First-principles data

DFT-r2SCAN predicts that TiNiGe2Si2 [C2] (at 10 GPa) has a computed bandgap of 0.00 eV.
DFT-r2SCAN predicts that Ba2ZrPbO6 [I4/m] has a computed bandgap of 2.65 eV.
HSE06@PBE gives NaZnP [P4/nmm] (+3% uniaxial strain along [001], other dimensions held) a computed bandgap of 1.76 eV.
PBE+D3(BJ) predicts that K5Sr2Bi3 [I4/mmm] has a computed bandgap of 0.00 eV.